Simulation summary

PW91 run on trigonal lead oxide (Pb6O) (P-31c), (0001) in-plane biaxial strain of -2% finished: DOS within ~0.4 eV of EF = 0.435 states/eV per atom